First-principles data

With optB88-vdW//rev-vdW-DF2, we obtain for the surface reaction NH(ads) → H(ads) + N(ads) on Si-terminated Mo3Si(110) (remark: the same calculation in rev-vdW-DF2 missed its lab check) an Ea from the adsorbed reactant of 1.47 eV.

Calculations on an N atom (in C8H24N4Ta; bonded to 2 C and Ta; N-C 1.45 Å, N-Ta 2.05 Å) of the adsorbed product of the step Ta(NMe2)5 → Ta(NMe2)4* + NMe2* on clean amorphous InGaZnO4 surface (adsorbed at an areal density of 0.86/nm²) with HSE06 ΔSCF on r2SCAN+rVV10 geometries (remark: not checked against measurements; one small patch, and a learned potential made the glass; the product may have lower forms) yield a core-level N 1s binding-energy shift (relative to N bonded to 2 C and Ta in gaseous Ta(NMe2)5, the mean over its unlike such atoms) of 0.77 eV.